Calculated properties

Q: What does PET-MAD-S 1.6 (machine-learned potential) give for tetragonal MgLiN [P4₂/mmc]?
A: The atomic volume is 11 Å³/atom.

Q: What does r2SCAN give for trigonal In₄PAsSb₂ [P3m1]?
A: The atomic volume is 31 Å³/atom.